First-principles data

r²SCAN predicts that Ag2MnSiS4 (space group I-42m) has a shear modulus of 17.2 GPa, a Young's modulus of 47.4 GPa, a Poisson ratio of 0.38, a density of 4.14 g/cm³, a hydrostatic bulk modulus of 64.5 GPa and a universal anisotropy index of 0.45.